Calculated properties

h-BN (space group #194), nitrogen antisite on the boron site, net magnetization 0 μB (q = 0), 1 μB (q = -1); HISS (remark: a lower electronic state was found; the same atoms are lower as another defect; other motions may carry the capture; one vibration describes it poorly; from an extrapolated curve; such barriers missed their lab check, and real ones can be far lower); Marcus barrier height for hole trapping at the defect with charge -1 0.77 eV
HfZrO4 (space group #7), oxygen divacancy, two O sites: 2 Hf + 1 Zr at d̄ = 2.11 Å, and 2 Hf + 2 Zr at d̄ = 2.19 Å, M = 1 μB (q = +3), 0 μB (q = +2), metastable at q = +3; HSE06 (remark: one charge is never the lowest (negative U); the pair isn't bound at some charges; such barriers missed their lab check, and real ones can be far lower); electron capture barrier from Marcus theory (initial charge state +3) 0.30 eV
monoclinic Ga2O3, defect pair of calcium at the gallium position and the gallium vacancy, on the 4-fold O-coordinated Ga site (mean Ga–O 1.84 Å) and the 6-fold O-coordinated Ga site (mean Ga–O 2.00 Å), magnetic moment 2 μB in the +2 charge state and 1 μB in the +1 state, metastable configuration for charges +2 and +1; r2SCAN (remark: one charge is never the lowest (negative U); the same atoms are lower as another defect; may be a broken-symmetry spin state; one charge would lose its carrier to a band; the host also self-traps holes; from an extrapolated curve; such barriers missed their lab check, and real ones can be far lower); Marcus barrier height for hole trapping at the defect with charge +1 0.35 eV
cubic diamond (C), defect pair of a substitutional boron atom and an interstitial hydrogen atom, net magnetization 0 μB (q = 0), 1 μB (q = -1); HISS (remark: the pair isn't bound at some charges; other motions may carry the capture; one vibration describes it poorly; from an extrapolated curve; such barriers missed their lab check, and real ones can be far lower); Marcus barrier height for hole trapping at the defect with charge -1 0.43 eV
alpha-Al2O3 (space group R-3c), Li on Al's site, net spin 2 μB at charge +2 and 1 μB at charge +1; HISS (remark: from an extrapolated curve; such barriers missed their lab check, and real ones can be far lower); Marcus barrier height for hole trapping at the defect with charge +1 0.12 eV
4H-SiC (space group P63mc), Cl on C's site next to interstitial F, on the hexagonal site of C, net spin 1 μB at charge +1 and 0 μB at charge 0; HSE06 (remark: other motions may carry the capture; such barriers missed their lab check, and real ones can be far lower); electron capture barrier from Marcus theory (initial charge state +1) 0.06 eV
alpha-quartz SiO2 (space group #154), defect pair of aluminum at the silicon position and carbon at the silicon position, net magnetization 2 μB (q = +1), 1 μB (q = 0); DD-r2SCAN (remark: the carrier changes its orbital on the way; such barriers missed their lab check, and real ones can be far lower); Marcus barrier height for hole trapping at the defect with charge 0 0.03 eV
diamond cubic Si, defect pair of a substitutional platinum atom and a substitutional sulfur atom, net magnetization 0 μB (q = +2), 1 μB (q = +1); HISS (remark: such barriers missed their lab check, and real ones can be far lower); electron capture barrier from Marcus theory (initial charge state +2) 1.40 eV; classical hole capture barrier at charge +1 from the configuration coordinate diagram 0.11 eV; Marcus barrier height for hole trapping at the defect with charge +1 0.12 eV
wurtzite ZnO (space group #186), defect pair of tin at the zinc position and an interstitial hydrogen atom, net magnetization 1 μB (q = +2), 0 μB (q = +1); DD-r2SCAN (remark: one charge is never the lowest (negative U); the pair isn't bound at some charges; such barriers missed their lab check, and real ones can be far lower); electron capture barrier from Marcus theory (initial charge state +2) 0.33 eV; classical hole capture barrier at charge +1 from the configuration coordinate diagram 0.08 eV; Marcus barrier height for hole trapping at the defect with charge +1 0.06 eV
A-type La2O3, nitrogen at the oxygen position, N↑ − N↓ equivalent to 0 μB at q = +1 and 1 μB at q = 0, higher-lying local minimum at q = +1; HISS (remark: one charge is never the lowest (negative U); a lower electronic state was found; the carrier changes its orbital on the way; the host also self-traps holes; such barriers missed their lab check, and real ones can be far lower); Marcus barrier height for hole trapping at the defect with charge 0 0.03 eV
monoclinic ZrO2, nitrogen at the oxygen position, O site in a shell of 3 Zr, mean radius 2.09 Å, charge states +1 and 0 with net moments of 0 μB and 1 μB respectively; HISS (remark: one charge is never the lowest (negative U); a lower electronic state was found; one vibration describes it poorly; the carrier changes its orbital on the way; the host also self-traps holes; from an extrapolated curve; such barriers missed their lab check, and real ones can be far lower); Marcus barrier height for hole trapping at the defect with charge 0 0.10 eV
beta-Si3N4, defect pair of an interstitial hydrogen atom and an interstitial hydrogen atom, N↑ − N↓ equivalent to 1 μB at q = -1 and 0 μB at q = -2, higher-lying local minimum at q = -1; DD-r2SCAN (remark: one charge is never the lowest (negative U); the pair isn't bound at some charges; other motions may carry the capture; the carrier moves to other atoms on the way, and a lower barrier may exist; such barriers missed their lab check, and real ones can be far lower); Marcus barrier height for hole trapping at the defect with charge -2 0.44 eV
Si2N2O (space group #36), bismuth at the silicon position, net magnetization 1 μB (q = 0), 0 μB (q = -1); r2SCAN (remark: other motions may carry the capture; such barriers missed their lab check, and real ones can be far lower); electron capture barrier from Marcus theory (initial charge state 0) 1.88 eV
zinc blende GaAs, defect pair of oxygen at the arsenic position and the arsenic vacancy, N↑ − N↓ equivalent to 0 μB at q = +2 and 1 μB at q = +1, higher-lying local minimum at q = +2; HISS (remark: one charge is never the lowest (negative U); such barriers missed their lab check, and real ones can be far lower); electron capture barrier from Marcus theory (initial charge state +2) 0.15 eV; Marcus barrier height for hole trapping at the defect with charge +1 0.03 eV
zircon (ZrSiO4), oxygen vacancy, N↑ − N↓ equivalent to 1 μB at q = -1 and 0 μB at q = -2, higher-lying local minimum at q = -1; r2SCAN (remark: the spin is unsure; a lower electronic state was found; from an extrapolated curve; such barriers missed their lab check, and real ones can be far lower); electron capture barrier from Marcus theory (initial charge state -1) 0.16 eV
tetragonal SrTiO3, cadmium at the titanium position, net magnetization 0 μB (q = 0), 1 μB (q = -1); r2SCAN (remark: one charge is never the lowest (negative U); one vibration describes it poorly; the carrier changes its orbital on the way; depends on the cell's size; may include a distortion of the host itself; from an extrapolated curve; such barriers missed their lab check, and real ones can be far lower); electron capture barrier from Marcus theory (initial charge state 0) 0.16 eV; classical hole capture barrier at charge -1 from the configuration coordinate diagram 0.64 eV; Marcus barrier height for hole trapping at the defect with charge -1 0.77 eV
bixbyite In2O3 (space group #206), calcium at the indium position, In site in a shell of 6 O, mean radius 2.18 Å, charge states 0 and -1 with net moments of 1 μB and 0 μB respectively; HSE06 (remark: the same atoms are lower as another defect; from an extrapolated curve; such barriers missed their lab check, and real ones can be far lower); electron capture barrier from Marcus theory (initial charge state 0) 0.21 eV
zinc blende SiGe, copper at the silicon position, ordered compound, not a random alloy, M_tot(q = 0) = 1 μB, M_tot(q = -1) = 0 μB; r2SCAN (remark: the spin is unsure; other motions may carry the capture; the carrier changes its orbital on the way; such barriers missed their lab check, and real ones can be far lower); electron capture barrier from Marcus theory (initial charge state 0) 1.90 eV